DFT results

transition-state theory on r²SCAN+rVV10 predicts that the reaction O-H* + Hf(NO3)4 → O-Hf(NO3)3* + HNO3 at a full inhibitor layer of butanethiol (bound by BuSH + OH* → C4H9S* + H2O; 3.3 per nm²), less one molecule per cell, on amorphous HfO2 with 6.7 OH per nm² (1.19 nm² cell, gas at 10 Pa) (remark: not checked against measurements; a higher saddle may lie on the way; an unconfirmed saddle; one patch of a glass that a learned potential made; with estimated vibrations) has a log10(net TOF / s⁻¹) at 150 °C, without competing reactions of 2.7, a log10(net TOF / s⁻¹) at 250 °C, without competing reactions of 4.0 and a log10(net TOF / s⁻¹) at 350 °C, without competing reactions of 4.0.